Calculations on Y5Cu4Si4Br2 (P-3m1) with GGA-PBE yield a formation energy of -0.93 eV/atom.
Calculations on CoNa2I4 (I-42m, #121) with r²SCAN yield a formation energy of -0.92 eV/atom.
With r²SCAN, we obtain for YLa2Ge6 (Amm2, #38) a formation energy of -0.66 eV/atom.
Calculations on Ca2CoO4 (I4/mmm) with r²SCAN yield a formation energy of -2.33 eV/atom.
Calculations on Lu2ZrO8Se (I-4, #82) with r²SCAN yield a formation energy of -2.80 eV/atom.
Calculations on ZnFe3Hf2 (P63/mmc, #194) with r²SCAN yield a formation energy of -0.20 eV/atom.
Calculations on ZrMg (P63/mmc, #194) with r2SCAN+rVV10 yield a formation energy of 0.09 eV/atom.
With GGA-PBE, we obtain for H6Si5O7 (C2, #5) a formation energy of -1.60 eV/atom.
With r2SCAN+U, we obtain for FeLaO4 (Cmc21, #36) a formation energy of -2.23 eV/atom.
With r2SCAN+rVV10, we obtain for Ta3Ti2C4S (P-3m1, #164) a formation energy of -0.95 eV/atom.
Calculations on FeCl3 (R-3c, #167) with r2SCAN+rVV10 yield a formation energy of -1.10 eV/atom. In the lab, FeCl3 (molysite, R-3) shows a formation enthalpy of -399.5 kJ/mol (298.15 K).
With HSE, we obtain for MgY2S4 (Cmc21, #36) a formation energy of -2.10 eV/atom.
Calculations on LiBH4 (Cc, #9) with r²SCAN yield a formation energy of -0.36 eV/atom. Measurements on LiBH4 (Pnma) find a formation enthalpy of -190.8 kJ/mol (298 K).
With GGA-PBE, we obtain for CsTbCdTe3 (Cmcm) a formation energy of -1.10 eV/atom.
With r²SCAN, we obtain for CuZrGe (Pnma, #62) a formation energy of -0.64 eV/atom.
Calculations on ZnB2C2 (Pnnm, #58) with r²SCAN yield a formation energy of 0.14 eV/atom.